NiZrSi$_2$ (Pmn2$_1$, orthorhombic) by LDA → electronic DOS in a window of about ±0.2 eV centered on the Fermi energy 0.283 states/eV per atom
NbHfCN(11$\bar{2}$0) (R3m, rhombohedral), film thickness 7.9 Å by PBEsol → surface formation energy 3.20 J/m2